Calculated properties

Nb5W3C8 (space group I4/mmm, tetragonal) / RPBE (remark: doubtful: the cell and its end members may not have kept one structure) / energy of mixing from NbC and WC in the Fm-3m structure: -10.67 meV/atom
ordered GeS0.25Te0.75 (space group Pm, monoclinic) / rVV10 / volume: 27.9 Å³ per atom
Ag (space group Fm-3m), Zn substituting for Ag, 1 in 27 / DFT (LDA) (remark: doubtful) / substitution energy: -0.03 eV
TiSiC2 (space group P63mc) / DFT-HSE06 / computed band gap: 2.00 eV
marcasite-type FeSe2 (space group Pnnm), (100) surface, 11.8 Å film / WC (remark: doubtful: it includes the strain energy of another functional's geometry) / surface energy: 1.78 J/m²
HfSSe (space group P-3m1, trigonal), P incorporated on the S sublattice, 1 in 8 / r2SCAN+D3(BJ) (remark: doubtful) / net spin moment of the cell: 0.222 μB / largest spin moment on one atom: 0.035 μB
face-centered cubic cobalt metal(111) surface, 10.2 Å film / DFT-PBE / net moment: 1.69 μB per atom
ordered Ge0.25Sn0.25Si0.5O2 (space group P3, trigonal) / DFT-PBE (remark: doubtful) / hole mass (harmonic mean over directions): 3.295 m_e
Cd2AsCl(11-20) surface (space group P3m1, trigonal), 4.5 Å film / PBE+D3(BJ) / ionization potential: 5.40 eV
TaVSn2S8, sheet / DFT-PBEsol / net moment: 0.11 μB per atom
HfSiC2(11-20) surface (space group P3m1, trigonal), 8.3 Å film / HSE06@PBE / electron affinity: 2.65 eV
Ti2CN (space group R-3m), neutral N vacancy, 32-atom cell / DFT-r2SCAN / density of states within about 0.4 eV of the Fermi level: 0.321 states/eV per atom
GaS (space group R3m), sheet, 1 layer / PBE0@PBE / ionization potential: 7.21 eV [measured: GaS (P63/mmc): ionisation energy = 6.5 eV]
cassiterite (tin(IV) oxide), (110)-oriented surface, 10.1 Å film / DFT (LDA) (remark: doubtful: it includes the strain energy of another functional's geometry) / surface energy: 1.48 J/m²
TiSnS4 (space group Imma, orthorhombic) / PET-OMat-S+D3(BJ) (machine-learned potential) / bulk modulus: 46 GPa
sapphire (aluminum(III) oxide) / MACE-MPA-0 (machine-learned potential) / bulk modulus: 232 GPa [measured: bulk modulus = 251 GPa (corundum, adiabatic)]
magnesium metavanadate (space group Amm2, orthorhombic), N incorporated on the O sublattice (1-fold site), 1 in 24 / DFT (LDA) / net spin moment of the cell: 1 μB / largest spin moment on one atom: 0.796 μB
ordered W0.6Mo0.4(010) surface (space group Fmmm, orthorhombic), 6.7 Å film / DFT-PBE / surface energy: 3.19 J/m²
ordered Ge0.25Si0.75O2 (space group P2/m, monoclinic), neutral O-site vacancy (site 3 of 4), 48-atom cell, from the pure elements / SevenNet-l3i5 (machine-learned potential) / defect formation energy: 5.89 eV
ordered TiSi0.5Ge0.5 (space group Pmmm, orthorhombic), neutral Ge-site vacancy, 32-atom cell, from the pure elements / PET-OMat-S (machine-learned potential) / defect formation energy: 2.00 eV
HfZr2Ti3N6(100) surface (space group C2/m, monoclinic), 9.3 Å film / DFT-PBEsol / mean distance to the nearest neighbour: 2.089 Å / distance between the film's outermost nuclei: 7.736 Å / shortest distance between two atoms: 2.000 Å
monoclinic rubidium tantalate / HSE06@PBE / computed widest gap near the Fermi level: 5.404 eV / computed gap between filled and empty levels: 5.404 eV
L12 Fe3Ga(111) surface (space group Pm-3m, cubic), 4.2 Å film / DFT-PBEsol / density of states within about 0.2 eV of the Fermi level: 1.208 states/eV per atom / spin polarisation near the Fermi level: -63.54 % / largest spin moment on one atom: 2.447 μB
Ru3Sb(111) surface (space group Pm-3m, cubic), 9.0 Å film / RPBE / work function: 4.11 eV
RhIrO4(010) surface (space group Cmmm, orthorhombic), 9.5 Å film / DFT-PBE (remark: doubtful: it includes the strain energy of another functional's geometry) / surface energy: 1.12 J/m²
TaNbCN (space group P3m1, trigonal), neutral Nb-site vacancy, 36-atom cell, from the pure elements / DFT-r2SCAN (remark: doubtful: it includes the strain energy of another functional's geometry) / defect formation energy: 4.11 eV
Al2PAs (space group Pmn21), (100) surface, 3.9 Å film / HSEsol / computed band gap: 2.77 eV
B3 aluminium antimonide(110) surface, 8.7 Å film / PET-OMat-S (machine-learned potential) / surface energy: 0.54 J/m²
copper aluminium ditelluride(11-20) surface (space group R-3m, rhombohedral), 6.0 Å film / DFT-PBE / surface energy: 0.48 J/m²
ScNbSi2(100) surface (space group Pmn21, orthorhombic), 5.5 Å film / DFT-PBE / work function: 3.84 eV
LiPtAl2 (space group Fm-3m), neutral Al vacancy, 32-atom cell, from the pure elements / DFT-PBEsol (remark: doubtful) / defect formation energy: 1.76 eV
ordered Sn0.5Si1.5GeC(11-20) surface (space group P3m1, trigonal), 3.6 Å film / DFT-PBE / electron affinity: 3.92 eV